Relaxed structures from a DFT study of interstitial Ni at the P core of the 90° Shockley partial in GaP (F-43m)

They can include metastable forms and reference structures, such as a clean host or a free molecule. Learned potentials proposed many of the starting structures, and made any amorphous part.

The defect in the dipole's cell (Ga288NiP288, charge +1, net moment 1 μB), relaxed in r2SCAN:
577
Lattice="18.8726 -18.9398 0.0166 21.1277 18.9398 -0.0294 0 0 15.4207" pbc="T T T"
Ga 21.851 -15.373 0.011
P 15.077 -13.015 0.01
P 21.753 -13.012 0.007
Ga 17.309 -12.22 0.01
P 10.559 -9.866 0.018
P 17.278 -9.855 0.007
Ga 19.509 -9.07 0.006
P 19.543 -6.706 0.006
P 26.161 -6.714 0.004
Ga 28.378 -5.96 0.025
Ga 8.266 -5.884 0.015
Ga 15.099 -5.904 0.001
Ga 21.771 -5.915 0.004
P 34.843 -3.657 0
P 21.889 -3.55 0.002
P 28.447 -3.593 0.024
P 8.178 -3.52 0.013
P 15.222 -3.542 -0.002
Ga 3.66 -2.757 0.011
Ga 17.492 -2.758 0.001
Ga 24.117 -2.756 -0.002
P 17.821 -0.407 0.002
Ga 1.062 0.402 0.008
P 34.103 2.706 0.012
P 20.326 2.76 -0.004
P 13.803 2.889 -0.006
Ga 16.001 3.609 -0.002
Ga 22.565 3.563 -0.005
Ga 36.32 3.562 -0.007
P 29.434 5.842 0.017
P 22.679 5.923 -0.004
P 16.07 5.95 0.005
Ga 18.277 6.722 -0.003
Ga 24.918 6.706 0.002
Ga 31.678 6.679 -0.006
P 11.669 9.055 -0.01
P 18.296 9.074 0.002
P 24.954 9.072 -0.003
Ga 13.877 9.818 0.024
Ga 20.505 9.868 -0.007
Ga 27.19 9.865 0.01
P 20.467 12.229 -0.01
P 27.165 12.235 -0.007
Ga 16.054 12.938 -0.003
Ga 22.681 13.02 -0.014
P 22.572 15.381 -0.024
Ga 18.132 16.146 -0.018
P 3.316 -0.4 0.056
Ga 7.588 0.406 0.056
Ga 29.407 3.442 0.051
P 13.852 12.165 0.064
Ga 30.674 -2.905 0.241
Ga 13.394 0.591 0.218
P 31.309 -0.641 0.857
Ga 11.143 0.594 1.313
P 33.382 -0.622 1.689
P 11.767 -3.434 1.794
P 10.55 2.837 1.829
P 16.338 -16.171 1.938
Ga 18.552 -15.367 1.94
P 18.433 -13.01 1.935
P 25.043 -12.979 1.915
Ga 13.916 -12.256 1.937
Ga 20.649 -12.221 1.933
P 13.91 -9.869 1.932
P 20.615 -9.861 1.931
P 27.22 -9.858 1.917
Ga 16.156 -9.071 1.937
Ga 22.829 -9.068 1.931
Ga 29.44 -9.14 1.931
Ga 9.44 -9.035 1.948
P 29.434 -6.807 1.938
P 16.194 -6.698 1.94
P 22.858 -6.71 1.93
P 9.45 -6.638 1.936
Ga 18.442 -5.916 1.935
Ga 25.074 -5.936 1.928
Ga 11.708 -5.824 1.875
P 25.166 -3.574 1.923
P 4.826 -3.532 1.946
P 18.565 -3.55 1.939
Ga 27.38 -2.821 1.939
Ga 14.115 -2.707 1.905
Ga 20.813 -2.75 1.927
P 27.707 -0.461 1.869
P 21.129 -0.396 1.909
Ga 16.818 0.406 1.946
Ga 23.391 0.407 1.862
Ga 37.778 0.412 1.896
P 4.076 2.765 1.921
P 17.033 2.765 1.927
P 23.691 2.759 1.908
Ga 32.843 3.426 1.928
Ga 25.974 3.524 1.913
Ga 6.242 3.616 1.89
Ga 19.25 3.56 1.926
Ga 12.714 3.677 1.903
P 32.795 5.832 1.915
P 19.357 5.919 1.926
P 26.053 5.897 1.92
P 12.763 6.001 1.926
Ga 8.368 6.745 1.876
Ga 14.979 6.72 1.932
Ga 21.577 6.718 1.924
P 14.985 9.061 1.947
P 21.612 9.081 1.924
P 28.336 9.057 1.931
Ga 17.19 9.842 1.932
Ga 23.838 9.873 1.923
P 17.154 12.194 1.934
P 23.811 12.239 1.918
Ga 19.35 13.001 1.92
Ga 26.04 13.042 1.922
P 19.243 15.359 1.909
Ga 21.434 16.168 1.904
P 21.13 18.53 1.904
Ga 31.635 -6.071 2.045
Ga 33.772 -2.947 1.951
Ga 7.057 -2.694 1.977
P 14.61 -0.385 1.978
Ga 4.446 0.411 1.975
Ga 28.313 6.663 1.952
P 6.736 -0.336 2.097
P 30.487 2.653 2.052
P 31.604 -3.739 2.183
Ga 29.858 0.368 2.398
P 11.313 -0.356 3.543
Ga 26.598 0.381 3.746
Ga 34.341 0.385 3.722
Ga 26.117 -9.111 3.849
P 12.813 -6.636 3.834
Ga 24.115 -2.766 3.846
Ga 10.744 -2.656 3.772
P 24.387 -0.408 3.82
P 36.628 -0.415 3.766
Ga 1.083 0.407 3.843
P 34.06 2.733 3.835
P 13.74 2.772 3.817
P 20.34 2.762 3.848
P 7.287 2.888 3.838
Ga 15.948 3.553 3.849
Ga 22.584 3.56 3.838
Ga 36.308 3.553 3.824
Ga 9.48 3.668 3.775
P 22.692 5.926 3.845
P 9.468 6.001 3.798
Ga 24.934 6.713 3.845
Ga 31.681 6.673 3.85
P 24.975 9.088 3.845
P 20.459 12.217 3.848
P 27.219 12.285 3.842
Ga 22.671 13.011 3.843
P 22.557 15.371 3.834
Ga 18.138 16.166 3.83
P 19.659 -16.174 3.865
Ga 21.859 -15.372 3.867
P 15.073 -13.023 3.86
P 21.749 -13.018 3.861
Ga 17.307 -12.228 3.86
Ga 23.951 -12.225 3.856
P 10.56 -9.869 3.869
P 17.28 -9.864 3.86
P 23.91 -9.874 3.857
Ga 19.51 -9.075 3.858
Ga 12.794 -9.03 3.852
P 26.118 -6.771 3.856
P 19.547 -6.712 3.857
Ga 28.338 -6.092 3.863
Ga 15.08 -5.877 3.865
Ga 21.772 -5.917 3.855
Ga 8.336 -5.783 3.869
P 28.329 -3.771 3.851
P 21.889 -3.556 3.851
P 34.859 -3.635 3.891
P 15.174 -3.505 3.874
P 8.355 -3.367 3.872
Ga 3.638 -2.767 3.864
Ga 17.465 -2.742 3.863
P 3.313 -0.407 3.863
P 17.809 -0.392 3.907
Ga 13.527 0.401 3.894
Ga 20.066 0.406 3.861
P 27.073 2.713 3.865
P 16.042 5.911 3.86
P 29.427 5.858 3.91
Ga 11.673 6.748 3.851
Ga 18.256 6.697 3.853
P 11.667 9.08 3.858
P 18.285 9.053 3.857
Ga 13.89 9.796 3.887
Ga 20.494 9.856 3.851
Ga 27.217 9.894 3.851
P 13.878 12.128 3.929
Ga 16.058 12.95 3.872
Ga 29.403 3.47 3.973
Ga 30.447 -2.932 4.098
Ga 7.717 0.585 4.082
P 29.87 -0.622 4.645
Ga 9.965 0.589 5.184
P 27.795 -0.609 5.518
P 33.448 -0.465 5.683
Ga 37.745 0.404 5.706
P 10.522 2.833 5.686
Ga 12.724 3.589 5.749
Ga 8.373 6.739 5.741
P 21.132 18.54 5.736
P 16.313 -16.175 5.784
Ga 18.536 -15.377 5.789
P 18.425 -13.017 5.79
P 25.043 -12.978 5.795
Ga 13.952 -12.214 5.788
Ga 20.644 -12.229 5.79
P 20.608 -9.868 5.788
P 27.222 -9.859 5.777
P 13.928 -9.841 5.777
Ga 16.17 -9.06 5.785
Ga 22.821 -9.077 5.782
Ga 29.437 -9.119 5.803
Ga 9.44 -9.035 5.795
P 29.433 -6.784 5.81
P 16.206 -6.695 5.78
P 22.845 -6.722 5.784
P 9.449 -6.639 5.795
Ga 25.061 -5.963 5.783
Ga 18.451 -5.914 5.783
Ga 11.706 -5.825 5.78
P 4.806 -3.556 5.783
P 18.575 -3.553 5.779
P 25.13 -3.61 5.781
P 11.757 -3.431 5.779
Ga 27.34 -2.918 5.761
Ga 20.82 -2.754 5.778
Ga 33.74 -2.834 5.791
Ga 7.026 -2.712 5.782
Ga 14.078 -2.685 5.823
P 21.137 -0.4 5.781
Ga 4.308 0.41 5.814
Ga 16.679 0.408 5.831
Ga 23.368 0.418 5.759
P 4.072 2.771 5.781
P 17.014 2.759 5.78
P 23.672 2.768 5.773
Ga 19.241 3.55 5.77
Ga 25.941 3.548 5.765
Ga 32.932 3.544 5.8
Ga 6.247 3.617 5.789
P 12.752 5.94 5.767
P 19.353 5.912 5.778
P 26.042 5.914 5.78
P 32.847 5.91 5.776
Ga 14.963 6.698 5.792
Ga 21.575 6.71 5.771
Ga 28.296 6.697 5.812
P 14.98 9.044 5.815
P 21.61 9.072 5.775
P 28.329 9.079 5.787
Ga 17.188 9.827 5.787
Ga 23.836 9.863 5.771
P 17.16 12.178 5.79
P 23.805 12.227 5.768
Ga 19.35 13.006 5.775
Ga 26.032 13.024 5.764
P 19.241 15.37 5.764
Ga 21.435 16.176 5.762
Ga 31.642 -6.054 5.863
P 31.614 -3.715 5.939
P 6.507 -0.389 5.857
P 14.381 -0.33 5.941
P 30.693 2.703 5.916
Ga 31.308 0.411 6.18
P 9.792 -0.38 7.396
Ga 10.407 -2.68 7.621
P 24.519 -0.409 7.627
Ga 26.818 0.376 7.577
Ga 34.543 0.379 7.575
Ga 9.493 3.638 7.63
P 19.649 -16.175 7.719
Ga 21.851 -15.373 7.722
P 15.081 -13.008 7.718
P 21.753 -13.012 7.718
Ga 17.312 -12.218 7.72
Ga 23.947 -12.188 7.711
P 10.559 -9.858 7.726
P 17.28 -9.853 7.717
P 23.923 -9.839 7.712
Ga 12.804 -9.051 7.708
Ga 19.51 -9.069 7.716
Ga 26.138 -9.071 7.704
P 12.841 -6.672 7.688
P 19.544 -6.705 7.716
P 26.159 -6.718 7.713
Ga 28.377 -5.968 7.73
Ga 8.267 -5.883 7.723
Ga 15.1 -5.902 7.711
Ga 21.772 -5.916 7.713
P 21.889 -3.55 7.71
P 28.439 -3.603 7.722
P 34.833 -3.644 7.71
P 8.179 -3.52 7.723
P 15.222 -3.541 7.708
Ga 3.661 -2.757 7.723
Ga 17.492 -2.757 7.711
Ga 24.118 -2.759 7.701
P 17.82 -0.407 7.711
P 36.748 -0.419 7.661
Ga 1.062 0.403 7.724
Ga 20.054 0.405 7.694
P 27.095 2.723 7.675
P 34.094 2.723 7.71
P 7.335 2.782 7.696
P 20.319 2.76 7.7
P 13.803 2.889 7.705
Ga 16.001 3.609 7.709
Ga 22.554 3.565 7.689
Ga 36.318 3.568 7.695
P 16.07 5.95 7.718
P 22.677 5.924 7.703
P 29.432 5.857 7.734
P 9.463 5.976 7.663
Ga 11.674 6.72 7.693
Ga 18.277 6.721 7.708
Ga 24.916 6.71 7.702
Ga 31.679 6.689 7.704
P 11.669 9.057 7.705
P 18.297 9.072 7.715
P 24.953 9.075 7.703
Ga 13.877 9.819 7.742
Ga 20.506 9.868 7.704
Ga 27.188 9.869 7.709
P 20.468 12.229 7.703
P 27.165 12.237 7.7
Ga 16.049 12.947 7.708
Ga 22.682 13.02 7.698
P 22.573 15.382 7.69
Ga 18.126 16.152 7.693
P 3.315 -0.4 7.77
Ga 7.589 0.407 7.767
Ga 29.404 3.458 7.791
P 13.85 12.167 7.787
Ga 30.666 -2.918 7.92
Ga 13.394 0.591 7.929
P 31.298 -0.624 8.371
Ga 11.144 0.594 9.024
P 33.327 -0.592 9.35
P 11.768 -3.432 9.505
P 10.551 2.837 9.54
P 16.332 -16.168 9.644
Ga 18.548 -15.368 9.648
P 18.433 -13.01 9.645
P 25.044 -12.977 9.626
Ga 13.932 -12.236 9.647
Ga 20.649 -12.222 9.644
P 13.918 -9.855 9.642
P 20.614 -9.862 9.642
P 27.22 -9.854 9.629
Ga 16.162 -9.063 9.647
Ga 22.827 -9.07 9.642
Ga 29.44 -9.13 9.643
P 22.854 -6.714 9.64
P 9.451 -6.635 9.647
Ga 18.445 -5.913 9.645
Ga 25.069 -5.944 9.638
Ga 11.71 -5.822 9.586
P 25.152 -3.584 9.631
P 18.568 -3.548 9.649
Ga 27.366 -2.853 9.641
Ga 33.745 -2.915 9.647
Ga 20.815 -2.75 9.636
Ga 14.116 -2.707 9.616
P 27.667 -0.5 9.565
P 21.132 -0.396 9.616
Ga 23.395 0.403 9.568
Ga 37.758 0.413 9.607
P 4.076 2.766 9.632
P 17.034 2.763 9.637
P 23.658 2.759 9.606
Ga 25.919 3.532 9.595
Ga 32.863 3.472 9.633
Ga 6.242 3.618 9.601
Ga 19.25 3.559 9.634
Ga 12.715 3.678 9.614
P 19.358 5.918 9.636
P 26.043 5.903 9.623
P 32.816 5.864 9.621
P 12.763 6.002 9.638
Ga 8.369 6.749 9.587
Ga 14.979 6.722 9.645
Ga 21.577 6.717 9.633
Ga 28.296 6.694 9.643
P 21.613 9.08 9.634
P 28.331 9.078 9.638
Ga 17.189 9.846 9.643
Ga 23.838 9.874 9.631
P 17.151 12.199 9.643
P 23.813 12.24 9.628
Ga 19.348 13.004 9.631
Ga 26.041 13.042 9.632
P 19.237 15.364 9.619
Ga 21.43 16.17 9.614
P 21.116 18.532 9.615
Ga 9.442 -9.031 9.657
P 29.43 -6.795 9.653
P 16.198 -6.692 9.651
P 4.827 -3.531 9.658
Ga 7.058 -2.694 9.688
P 14.611 -0.385 9.689
Ga 4.447 0.412 9.687
Ga 16.819 0.405 9.657
P 14.985 9.063 9.663
Ga 31.624 -6.038 9.758
P 6.737 -0.336 9.808
P 30.547 2.684 9.757
P 31.575 -3.693 9.897
Ga 29.829 0.311 9.87
P 11.314 -0.355 11.254
Ga 34.284 0.395 11.443
P 12.814 -6.633 11.545
Ga 10.745 -2.656 11.483
P 24.392 -0.407 11.528
P 36.591 -0.412 11.472
Ga 26.612 0.381 11.464
P 26.99 2.733 11.548
P 34.06 2.744 11.543
P 13.742 2.772 11.528
P 7.288 2.889 11.548
Ga 29.238 3.609 11.544
Ga 36.308 3.552 11.535
Ga 9.481 3.67 11.486
P 9.468 6.004 11.509
P 22.556 15.371 11.543
Ga 18.124 16.172 11.537
P 19.656 -16.173 11.574
Ga 21.858 -15.371 11.577
P 15.075 -13.022 11.571
P 21.749 -13.016 11.572
Ga 17.308 -12.228 11.572
Ga 23.951 -12.222 11.566
P 10.561 -9.864 11.582
P 17.281 -9.863 11.57
P 23.913 -9.871 11.567
Ga 19.511 -9.075 11.569
Ga 26.12 -9.103 11.56
Ga 12.798 -9.025 11.564
P 26.122 -6.762 11.568
P 19.548 -6.712 11.568
Ga 28.341 -6.067 11.58
Ga 15.082 -5.876 11.576
Ga 21.772 -5.917 11.566
Ga 8.337 -5.783 11.581
P 28.329 -3.741 11.573
P 21.89 -3.555 11.562
P 34.841 -3.62 11.588
P 15.175 -3.504 11.585
P 8.356 -3.367 11.583
Ga 3.637 -2.767 11.574
Ga 24.115 -2.765 11.559
Ga 17.467 -2.742 11.574
P 3.31 -0.407 11.572
P 17.812 -0.392 11.617
Ga 1.078 0.407 11.551
Ga 13.528 0.401 11.605
Ga 20.071 0.404 11.572
P 20.335 2.76 11.559
Ga 15.951 3.552 11.561
Ga 22.574 3.56 11.55
P 16.045 5.91 11.57
P 22.69 5.925 11.555
P 29.422 5.924 11.616
Ga 18.258 6.697 11.563
Ga 24.93 6.717 11.553
Ga 31.708 6.682 11.56
Ga 11.673 6.753 11.562
P 11.666 9.086 11.569
P 18.286 9.053 11.565
P 24.974 9.09 11.555
Ga 13.885 9.812 11.596
Ga 20.496 9.856 11.561
Ga 27.214 9.9 11.565
P 13.868 12.149 11.638
P 20.459 12.217 11.557
P 27.219 12.288 11.554
Ga 16.05 12.963 11.575
Ga 22.672 13.011 11.553
Ga 30.428 -2.843 11.821
Ga 7.718 0.586 11.792
Ni 30.22 1.517 11.755
P 29.855 -0.544 12.536
Ga 9.966 0.59 12.895
P 27.754 -0.593 13.278
P 33.445 -0.486 13.429
Ga 37.732 0.402 13.41
P 10.523 2.834 13.396
P 21.124 18.54 13.441
P 16.31 -16.177 13.496
Ga 18.534 -15.379 13.5
P 18.424 -13.018 13.502
P 25.044 -12.977 13.505
Ga 13.951 -12.217 13.499
Ga 20.642 -12.229 13.501
P 20.608 -9.869 13.499
P 27.223 -9.855 13.488
P 13.928 -9.843 13.488
Ga 16.169 -9.061 13.496
Ga 22.821 -9.077 13.493
Ga 29.437 -9.111 13.514
Ga 9.441 -9.035 13.511
P 29.432 -6.774 13.523
P 16.206 -6.695 13.491
P 22.844 -6.722 13.496
P 9.45 -6.639 13.507
Ga 25.06 -5.962 13.496
Ga 18.451 -5.915 13.494
Ga 11.706 -5.825 13.492
P 4.805 -3.556 13.493
P 18.575 -3.553 13.491
P 25.125 -3.61 13.498
P 11.757 -3.431 13.49
Ga 27.33 -2.906 13.491
Ga 20.821 -2.754 13.491
Ga 33.744 -2.841 13.509
Ga 7.026 -2.712 13.493
Ga 14.079 -2.685 13.534
P 21.14 -0.401 13.493
Ga 4.308 0.41 13.522
Ga 16.681 0.407 13.542
Ga 23.374 0.413 13.474
P 4.071 2.772 13.491
P 17.017 2.758 13.492
P 23.659 2.766 13.487
Ga 19.245 3.549 13.486
Ga 32.94 3.525 13.518
Ga 6.247 3.618 13.499
Ga 12.725 3.589 13.459
Ga 25.915 3.557 13.485
P 12.752 5.94 13.475
P 19.354 5.912 13.489
P 26.035 5.92 13.491
P 32.848 5.898 13.49
Ga 8.373 6.742 13.451
Ga 14.963 6.701 13.499
Ga 21.577 6.708 13.484
Ga 28.283 6.708 13.541
P 14.98 9.047 13.518
P 21.611 9.071 13.486
P 28.327 9.086 13.502
Ga 17.187 9.83 13.492
Ga 23.836 9.861 13.484
P 17.157 12.181 13.491
P 23.805 12.226 13.478
Ga 19.348 13.007 13.482
Ga 26.031 13.023 13.477
P 19.236 15.371 13.467
Ga 21.431 16.176 13.468
Ga 31.633 -6.024 13.573
P 6.507 -0.389 13.566
P 31.6 -3.678 13.652
P 14.383 -0.331 13.651
P 30.754 2.608 13.662
Ga 31.344 0.358 14.105
P 9.792 -0.38 15.105
Ga 10.407 -2.68 15.332
Ga 26.814 0.385 15.31
Ga 34.558 0.362 15.305
Ga 9.492 3.638 15.339
P 19.649 -16.175 15.429
Ga 23.948 -12.187 15.422
P 23.924 -9.838 15.422
Ga 12.802 -9.056 15.419
Ga 26.139 -9.068 15.415
P 12.84 -6.676 15.399
P 24.517 -0.407 15.352
P 36.762 -0.426 15.378
Ga 20.056 0.405 15.406
P 27.094 2.73 15.375
P 7.334 2.782 15.405
P 9.463 5.975 15.373
Ga 11.674 6.718 15.401
